Simulation summary

r²SCAN gives RbPu2O7 (Imma) a net spin moment μ_S from a spin-orbit calculation of 2.70 μB per formula unit.
r²SCAN gives Ti2MoTc3 (P4/mmm) a CIELAB lightness L* of 81, a CIELAB red-green coordinate a* of 4, a CIELAB b* (+ yellow, − blue) of 1 and a metric chroma C*_ab of 4.
r²SCAN predicts that CsAgTeF6 (P1) has a m_e* (19° from [1−11]) of 1.1 mₑ, a m_e* (23° from [10−1]) of 1.8 mₑ and a m_e* (8° from [011]) of 2.9 mₑ.
r²SCAN predicts that Y2FeNiSi4 (Amm2) has a free-carrier plasma frequency of 3.03 eV, a √⟨v_F²⟩ of 3.78 ×10⁵ m/s, a λ × ρ_0 of 21.1 ×10⁻¹⁶ Ω m², a lowest free-carrier plasma energy of 1.83 eV, a maximum plasma frequency of 3.64 eV and a resistivity scaling figure of merit ρλ for the best axis of 14.3 ×10⁻¹⁶ Ω m².
r²SCAN+rVV10 gives ThPu2Se3 (C2/m) a ΔH_f of -1.85 eV atom⁻¹.
r²SCAN+rVV10 predicts that Rb4TlCl5 (I4/m) has a bulk modulus divided by modulus of rigidity of 2.37, a compressional wave velocity of 2.97 km/s, a shear sound velocity of 1.54 km/s, a mean sound speed of 1.73 km/s, a Debye temperature θ_D of 158 K and a minimum phonon thermal conductivity of 0.32 W/m·K.
r²SCAN gives Pd8SnSi2 (C2/m) a DOS at the Fermi level (SOC included) of 0.35 per eV per atom.
r²SCAN predicts that Pd13S2 (P-1) has a modulus of rigidity (G) of 22.7 GPa, an elastic modulus (E) of 64.7 GPa, a Poisson coefficient of 0.43, a density ρ of 10.4 g/cm^3, a K of 147 GPa and an elastic anisotropy index Aᵁ of 1.4.
HSE gives CuZn(SeO3)2 (P2_1/c) a size of the largest magnetic moment inside any copper atomic sphere of 0.77 μB.
r²SCAN predicts that Mg6Pd (Cmcm) has an electron occupation of the 4d subshell per palladium atom of 9.7 and a Pd 4d-band center vs. E_F (occupied states) of -3.33 eV.
r²SCAN+rVV10 gives C3H3NOS2 (P2_1/c) a computed min. direct gap of 2.68 eV.
r²SCAN predicts that Y4MgCu5 (P4/mmm) has a real dielectric function ε_1(633 nm) of -5.6 and an ε″(633 nm) of 9.9.